Simulation summary

compound & space group & case & theory & QTAIM (Bader) net atomic charge of Nb at the saddle point [e] & μ(Nb) at the transition state [Bohr magnetons] & relaxation volume ΔV$_{rel}$ at the transition state [Å^3] & nearest niobium-nitrogen distance at the transition state [Å] & nearest niobium-zirconium distance at the transition state [Å] \\
\hline
ZrN & Fm-3m & Nb migration by the interstitial mechanism & r2SCAN & 0.98 & 0 & 26.6 & 1.90 & 2.40 \\